## 3C-SiC [F-43m], Co on Si's site, 3C polytype, charge 0, spin 1/2, about Cs symmetry
r2SCAN on HSE06 geometries results
total carbon spin population: 0.10 electrons
total cobalt spin population: 0.81 electrons
total silicon spin population: 0.09 electrons